formula & symmetry & case & theory & effective mass of electrons [mₑ] \\
\hline
Cs$_{2}$TeSe$_{2}$ & Cmc2$_{1}$, No. 36 & +1.6% uniaxial strain parallel to [010] & PW91 & 0.55 \\